[r²SCAN] GaSiO3 (P43212, #96): D_calc = 3.14 g/cm3, energy relative to competing phases = 173 meV per atom, crystal binding energy relative to isolated atoms = 5.55 eV per atom
[r²SCAN] Ti3VC4 (R-3m): D_calc = 5.14 g/cm3, energy relative to competing phases = 12 meV per atom, crystal binding energy relative to isolated atoms = 7.02 eV per atom, N(EF) = 0.29 per eV per atom
[r²SCAN] WCd31Se32 (Pm-3m, #221): D_calc = 7.01 g/cm3, energy relative to competing phases = 122 meV per atom, crystal binding energy relative to isolated atoms = 2.54 eV per atom, N(EF) = 0.05 per eV per atom
[r²SCAN] NeRh34S30 (Pm-3m, #221), nonmagnetic calculation: D_calc = 7.48 g/cm3, crystal binding energy relative to isolated atoms = 4.72 eV per atom, N(EF) = 0.394 per eV per atom
[r²SCAN] Nb2SrO4 (Pbcm, #57): D_calc = 5.95 g/cm3, energy relative to competing phases = 22 meV per atom, crystal binding energy relative to isolated atoms = 6.59 eV per atom
[r²SCAN] TbNi4Si (Cmmm): D_calc = 8.78 g/cm3, energy relative to competing phases = -54 meV per atom, N(EF) = 0.59 per eV per atom
[rev-vdW-DF2] Sb7PF40 (P-1, #2): D_calc = 3.89 g/cm3, energy relative to competing phases = 16 meV per atom
[HSEsol] GaNdBaO4 (P212121, #19): D_calc = 6.88 g/cm3, energy relative to competing phases = -13 meV per atom
[r²SCAN] Ga8Rh3Er3 (Immm, #71): D_calc = 9.27 g/cm3, energy relative to competing phases = 39 meV per atom, N(EF) = 0.51 per eV per atom
[r²SCAN] Mo17CoN36 (R3m, #160): D_calc = 7.16 g/cm3, energy relative to competing phases = 94 meV per atom, crystal binding energy relative to isolated atoms = 5.38 eV per atom, N(EF) = 0.10 per eV per atom
[r²SCAN] Ca3SiO (Pnma, #62): D_calc = 2.63 g/cm3, energy relative to competing phases = -26 meV per atom, crystal binding energy relative to isolated atoms = 4.39 eV per atom
[r2SCAN+rVV10] HfNa4Se4 (P42/nmc, #137): D_calc = 4.04 g/cm3, energy relative to competing phases = 81 meV per atom, crystal binding energy relative to isolated atoms = 3.80 eV per atom
[r²SCAN] Sc2InSe4 (Cmcm): D_calc = 5.19 g/cm3, energy relative to competing phases = 111 meV per atom, crystal binding energy relative to isolated atoms = 4.43 eV per atom, N(EF) = 0.29 per eV per atom
[r2SCAN+rVV10] perovskite potassium zinc fluoride (Pm-3m, #221): D_calc = 4.10 g/cm3, energy relative to competing phases = -25 meV per atom, crystal binding energy relative to isolated atoms = 3.93 eV per atom [experimental value: density = 4.02 g/cm³ (perovskite)]
[r²SCAN] zinc-blende GeSi: D_calc = 3.92 g/cm3, energy relative to competing phases = 13 meV per atom, crystal binding energy relative to isolated atoms = 4.26 eV per atom
[r²SCAN] TcMoHf (Cmcm, #63): D_calc = 12.34 g/cm3, energy relative to competing phases = 4 meV per atom, crystal binding energy relative to isolated atoms = 6.45 eV per atom, N(EF) = 0.42 per eV per atom
[r2SCAN+rVV10] Y4In2O (I4/mmm): D_calc = 5.72 g/cm3, energy relative to competing phases = 46 meV per atom, crystal binding energy relative to isolated atoms = 4.96 eV per atom, N(EF) = 0.18 per eV per atom
[r2SCAN+rVV10] Y5Ir2Te2 (Cmce): D_calc = 7.74 g/cm3, energy relative to competing phases = 12 meV per atom, crystal binding energy relative to isolated atoms = 5.84 eV per atom, N(EF) = 0.46 per eV per atom
[r²SCAN] Mn4N3 (P4/mmm, #123): D_calc = 6.12 g/cm3, energy relative to competing phases = 17 meV per atom, crystal binding energy relative to isolated atoms = 4.46 eV per atom, N(EF) = 0.32 per eV per atom
[r2SCANh] La7Cu16FeO32 (C2): D_calc = 6.51 g/cm3, energy relative to competing phases = 30 meV per atom
[r2SCAN+rVV10] Ca3WO6 (R-3): D_calc = 4.84 g/cm3, energy relative to competing phases = -52 meV per atom, crystal binding energy relative to isolated atoms = 6.31 eV per atom
[r²SCAN] Ga6Pt4Th (P-6m2, #187): D_calc = 12.62 g/cm3, energy relative to competing phases = 12 meV per atom, crystal binding energy relative to isolated atoms = 4.96 eV per atom, N(EF) = 0.33 per eV per atom
[r²SCAN] Zn10Rh18VB8 (P4/mbm, #127): D_calc = 9.79 g/cm3, energy relative to competing phases = 39 meV per atom, crystal binding energy relative to isolated atoms = 4.97 eV per atom, N(EF) = 0.28 per eV per atom
[r²SCAN] V2Hf2C3 (R-3m, #166): D_calc = 9.85 g/cm3, energy relative to competing phases = 138 meV per atom, crystal binding energy relative to isolated atoms = 7.14 eV per atom, N(EF) = 0.37 per eV per atom